DFT results

Formula & Symmetry & Case & Functional & Lowest optical phonon at the zone centre (negative if imaginary) [cm⁻¹] & Mean electronic relative permittivity & Long-wavelength refractive index (mean over directions) & Birefringence (extraordinary less ordinary index) \\
\hline
LaAgMo2O8 & I-4 & +1.5% biaxial strain in the (001) plane & PBEsol & 66.83 & 4.976 & 2.231 & -0.035 \\